DFT results

When AgTiF5 (Immm) is calculated with r2SCAN, the Eg (r2SCAN, no SOC) is 1.87 eV.
We ran r2SCAN on VSbO5 (C2/c) and found that its Eg (r2SCAN, no SOC) is 2.36 eV.
When LiCaVO4 (Cmcm) is calculated with r2SCAN, the Eg (r2SCAN, no SOC) is 3.98 eV.
We ran r2SCAN on C9H10ClN3O (P-1) and found that its Eg (r2SCAN, no SOC) is 3.26 eV.